Simulation summary

| crystal | symmetry | theory | energy of formation [eV/atom] |
|---|---|---|---|
| hexagonal LuLaO₃ | P-6m2, No. 187 | PBEsol | -3.32 |